Task: estimate the r²SCAN ΔSCF result for the Ca_Hf–Li_i center in monoclinic hafnium oxide (charge -1, atom: O with 2 Hf at 1.99 to 2.07 Å, 1 Li at 2.04 Å and 1 Ca at 2.26 Å, 2.0 Å from the defect) (remark: such values missed their lab check).
Answer: core-level O 1s binding-energy shift (relative to the same site in the perfect crystal) -0.64 eV, core-level O 1s binding-energy shift (relative to the mean over O's sites in the perfect crystal) -0.88 eV, initial-state part of the O 1s shift (relative to the same site in the perfect crystal) -0.70 eV and final-state (screening) part of the O 1s shift (relative to the same site in the perfect crystal) 0.06 eV

Task: estimate the HSE06 ΔSCF on r²SCAN geometries result for the Hf_Zr–Nb_Zr center in m-zirconia (charge +1, atom: O with 1 Hf at 2.15 Å, 2 Zr at 2.18 to 2.27 Å and 1 Nb at 2.28 Å, 2.2 Å from the defect) (remark: such values missed their lab check).
Answer: core-level O 1s binding-energy shift (relative to the same site in the perfect crystal) 0.15 eV and core-level O 1s binding-energy shift (relative to the mean over O's sites in the perfect crystal) 0.40 eV